Sc₂CS [R3̄m, No. 166] was studied in r2SCAN, where its absorptive part of the interband relative permittivity at 0.5 eV equals 0.09, its absorptive part of the interband relative permittivity at 0.75 eV equals 2.7, its absorptive part of the interband relative permittivity at 1 eV equals 6.0, its absorptive part of the interband relative permittivity at 1.25 eV equals 7.2, its absorptive part of the interband relative permittivity at 1.5 eV equals 7.3 and its absorptive part of the interband relative permittivity at 2 eV equals 9.9.
Within r2SCAN, Ca₂MgAg₄Ga₃ [P4̄m2, No. 115] is found to have an absorptive part of the interband relative permittivity at 3 eV of 5.7 and an absorptive part of the interband relative permittivity at 5 eV of 4.2.
Within r2SCAN, Ti4WCo3 [P4/mmm] is found to have an absorptive part of the interband relative permittivity at 0.5 eV of 58, an absorptive part of the interband relative permittivity at 0.75 eV of 41, an absorptive part of the interband relative permittivity at 1 eV of 29, an absorptive part of the interband relative permittivity at 1.25 eV of 26, an absorptive part of the interband relative permittivity at 1.5 eV of 24 and an absorptive part of the interband relative permittivity at 2 eV of 21.
ScNi₂Pt [P4/mmm, No. 123] was studied in r2SCAN, where its absorptive part of the interband relative permittivity at 0.5 eV equals 15, its absorptive part of the interband relative permittivity at 0.75 eV equals 21, its absorptive part of the interband relative permittivity at 1 eV equals 26, its absorptive part of the interband relative permittivity at 1.25 eV equals 23, its absorptive part of the interband relative permittivity at 1.5 eV equals 30 and its absorptive part of the interband relative permittivity at 2 eV equals 42.
Y₃Ni₃Zn [Cmcm, No. 63] was studied in r2SCAN, where its absorptive part of the interband relative permittivity at 0.5 eV equals 74, its absorptive part of the interband relative permittivity at 0.75 eV equals 49, its absorptive part of the interband relative permittivity at 1 eV equals 41, its absorptive part of the interband relative permittivity at 1.25 eV equals 32, its absorptive part of the interband relative permittivity at 1.5 eV equals 21 and its absorptive part of the interband relative permittivity at 2 eV equals 18.
AuSn2S [R-3m] was studied in r2SCAN, where its absorptive part of the interband relative permittivity at 3 eV equals 13 and its absorptive part of the interband relative permittivity at 5 eV equals 4.9.
V₃MoCr₂ [P4/mmm, No. 123] was studied in r2SCAN, where its absorptive part of the interband relative permittivity at 3 eV equals 28 and its absorptive part of the interband relative permittivity at 5 eV equals 11.
IrCu₅Zn₆ [Cmmm, No. 65] was studied in r2SCAN, where its absorptive part of the interband relative permittivity at 0.5 eV equals 120, its absorptive part of the interband relative permittivity at 0.75 eV equals 81, its absorptive part of the interband relative permittivity at 1 eV equals 54, its absorptive part of the interband relative permittivity at 1.25 eV equals 31, its absorptive part of the interband relative permittivity at 1.5 eV equals 19 and its absorptive part of the interband relative permittivity at 2 eV equals 11.
Within r2SCAN, ordered Mg₀.₈Zn₀.₂Pt [P4/mmm, No. 123] is found to have an absorptive part of the interband relative permittivity at 0.5 eV of 39, an absorptive part of the interband relative permittivity at 0.75 eV of 16, an absorptive part of the interband relative permittivity at 1 eV of 16, an absorptive part of the interband relative permittivity at 1.25 eV of 20, an absorptive part of the interband relative permittivity at 1.5 eV of 21 and an absorptive part of the interband relative permittivity at 2 eV of 15.
CaAu [Pnma, No. 62] was studied in r2SCAN, where its absorptive part of the interband relative permittivity at 0.5 eV equals 47, its absorptive part of the interband relative permittivity at 0.75 eV equals 41, its absorptive part of the interband relative permittivity at 1 eV equals 39, its absorptive part of the interband relative permittivity at 1.25 eV equals 26, its absorptive part of the interband relative permittivity at 1.5 eV equals 16 and its absorptive part of the interband relative permittivity at 2 eV equals 5.9.
In₈Ga [I4/mmm, No. 139] was studied in r2SCAN, where its absorptive part of the interband relative permittivity at 0.5 eV equals 80, its absorptive part of the interband relative permittivity at 0.75 eV equals 38, its absorptive part of the interband relative permittivity at 1 eV equals 27, its absorptive part of the interband relative permittivity at 1.25 eV equals 29, its absorptive part of the interband relative permittivity at 1.5 eV equals 42 and its absorptive part of the interband relative permittivity at 2 eV equals 15.
Within r2SCAN, TaAl₁₀ [Fd3̄m, No. 227] is found to have an absorptive part of the interband relative permittivity at 3 eV of 21 and an absorptive part of the interband relative permittivity at 5 eV of 7.0.
Within r2SCAN, Y2Sc2Si2C [I4/mmm] is found to have an absorptive part of the interband relative permittivity at 0.5 eV of 20, an absorptive part of the interband relative permittivity at 0.75 eV of 19, an absorptive part of the interband relative permittivity at 1 eV of 17, an absorptive part of the interband relative permittivity at 1.25 eV of 20, an absorptive part of the interband relative permittivity at 1.5 eV of 18 and an absorptive part of the interband relative permittivity at 2 eV of 20.
Cu₄Zn₃Al₂ [P3̄m1, No. 164] was studied in r2SCAN, where its absorptive part of the interband relative permittivity at 0.5 eV equals 9.4, its absorptive part of the interband relative permittivity at 0.75 eV equals 6.1, its absorptive part of the interband relative permittivity at 1 eV equals 5.5, its absorptive part of the interband relative permittivity at 1.25 eV equals 4.8, its absorptive part of the interband relative permittivity at 1.5 eV equals 9.6 and its absorptive part of the interband relative permittivity at 2 eV equals 32.
RhPt₃B [Immm, No. 71] was studied in r2SCAN, where its absorptive part of the interband relative permittivity at 3 eV equals 10 and its absorptive part of the interband relative permittivity at 5 eV equals 7.5.
Within r2SCAN, Zr₃NbPd₂ [P4/mmm, No. 123] is found to have an absorptive part of the interband relative permittivity at 3 eV of 11 and an absorptive part of the interband relative permittivity at 5 eV of 11.
Within r2SCAN, La4Pd2Ag5 [P2/m] is found to have an absorptive part of the interband relative permittivity at 3 eV of 9.1 and an absorptive part of the interband relative permittivity at 5 eV of 5.7.
Within r2SCAN, BaMg₁₀Zn₂ [Fmmm, No. 69] is found to have an absorptive part of the interband relative permittivity at 0.5 eV of 127, an absorptive part of the interband relative permittivity at 0.75 eV of 84, an absorptive part of the interband relative permittivity at 1 eV of 54, an absorptive part of the interband relative permittivity at 1.25 eV of 48, an absorptive part of the interband relative permittivity at 1.5 eV of 37 and an absorptive part of the interband relative permittivity at 2 eV of 17.
ScPdCuGa [F-43m] was studied in r2SCAN, where its absorptive part of the interband relative permittivity at 3 eV equals 7.6 and its absorptive part of the interband relative permittivity at 5 eV equals 9.3.
Within r2SCAN, MgVRuRh [F4̄3m, No. 216] is found to have an absorptive part of the interband relative permittivity at 3 eV of 25 and an absorptive part of the interband relative permittivity at 5 eV of 8.1.
K₃Cd₄F₁₂ [Im3̄, No. 204] was studied in r2SCAN, where its absorptive part of the interband relative permittivity at 3 eV equals 0.03 and its absorptive part of the interband relative permittivity at 5 eV equals 0.00.
Within r2SCAN, Ba₂Zn₄AlGe₃ [P4̄m2, No. 115] is found to have an absorptive part of the interband relative permittivity at 0.5 eV of 42, an absorptive part of the interband relative permittivity at 0.75 eV of 22, an absorptive part of the interband relative permittivity at 1 eV of 18, an absorptive part of the interband relative permittivity at 1.25 eV of 14, an absorptive part of the interband relative permittivity at 1.5 eV of 14 and an absorptive part of the interband relative permittivity at 2 eV of 19.
Within r2SCAN, Ti₄Fe₃Co₂ [P3̄m1, No. 164] is found to have an absorptive part of the interband relative permittivity at 0.5 eV of 47, an absorptive part of the interband relative permittivity at 0.75 eV of 35, an absorptive part of the interband relative permittivity at 1 eV of 33, an absorptive part of the interband relative permittivity at 1.25 eV of 34, an absorptive part of the interband relative permittivity at 1.5 eV of 28 and an absorptive part of the interband relative permittivity at 2 eV of 21.
Within r2SCAN, Sr₃Zn₉Ga₂ [Immm, No. 71] is found to have an absorptive part of the interband relative permittivity at 0.5 eV of 74, an absorptive part of the interband relative permittivity at 0.75 eV of 78, an absorptive part of the interband relative permittivity at 1 eV of 49, an absorptive part of the interband relative permittivity at 1.25 eV of 34, an absorptive part of the interband relative permittivity at 1.5 eV of 31 and an absorptive part of the interband relative permittivity at 2 eV of 22.
Within r2SCAN, SrPdGaSn [R3m, No. 160] is found to have an absorptive part of the interband relative permittivity at 3 eV of 8.8 and an absorptive part of the interband relative permittivity at 5 eV of 5.3.
Within r2SCAN, Nb₂Au [I4/mmm, No. 139] is found to have an absorptive part of the interband relative permittivity at 0.5 eV of 44, an absorptive part of the interband relative permittivity at 0.75 eV of 42, an absorptive part of the interband relative permittivity at 1 eV of 43, an absorptive part of the interband relative permittivity at 1.25 eV of 40, an absorptive part of the interband relative permittivity at 1.5 eV of 39 and an absorptive part of the interband relative permittivity at 2 eV of 26.
SmAg₂Si₂ [I4/mmm, No. 139] was studied in r2SCAN, where its absorptive part of the interband relative permittivity at 0.5 eV equals 26, its absorptive part of the interband relative permittivity at 0.75 eV equals 34, its absorptive part of the interband relative permittivity at 1 eV equals 27, its absorptive part of the interband relative permittivity at 1.25 eV equals 20, its absorptive part of the interband relative permittivity at 1.5 eV equals 19 and its absorptive part of the interband relative permittivity at 2 eV equals 14.
CaY2Pd9 [P4/mmm] was studied in r2SCAN, where its absorptive part of the interband relative permittivity at 0.5 eV equals 17, its absorptive part of the interband relative permittivity at 0.75 eV equals 5.3, its absorptive part of the interband relative permittivity at 1 eV equals 5.9, its absorptive part of the interband relative permittivity at 1.25 eV equals 17, its absorptive part of the interband relative permittivity at 1.5 eV equals 16 and its absorptive part of the interband relative permittivity at 2 eV equals 13.
La₂Pd₄AgAl₃ [P4̄m2, No. 115] was studied in r2SCAN, where its absorptive part of the interband relative permittivity at 0.5 eV equals 101, its absorptive part of the interband relative permittivity at 0.75 eV equals 50, its absorptive part of the interband relative permittivity at 1 eV equals 34, its absorptive part of the interband relative permittivity at 1.25 eV equals 20, its absorptive part of the interband relative permittivity at 1.5 eV equals 16 and its absorptive part of the interband relative permittivity at 2 eV equals 11.
Ca₃CuIn₃Si₂ [P6̄2m, No. 189] was studied in r2SCAN, where its absorptive part of the interband relative permittivity at 3 eV equals 14 and its absorptive part of the interband relative permittivity at 5 eV equals 5.0.
Co₃Ga [P6₃/mmc, No. 194] was studied in r2SCAN, where its absorptive part of the interband relative permittivity at 0.5 eV equals 77, its absorptive part of the interband relative permittivity at 0.75 eV equals 53, its absorptive part of the interband relative permittivity at 1 eV equals 29, its absorptive part of the interband relative permittivity at 1.25 eV equals 29, its absorptive part of the interband relative permittivity at 1.5 eV equals 22 and its absorptive part of the interband relative permittivity at 2 eV equals 18.
Within r2SCAN, Ni₆In₂N [P4/mmm, No. 123] is found to have an absorptive part of the interband relative permittivity at 0.5 eV of 43, an absorptive part of the interband relative permittivity at 0.75 eV of 54, an absorptive part of the interband relative permittivity at 1 eV of 43, an absorptive part of the interband relative permittivity at 1.25 eV of 31, an absorptive part of the interband relative permittivity at 1.5 eV of 20 and an absorptive part of the interband relative permittivity at 2 eV of 14.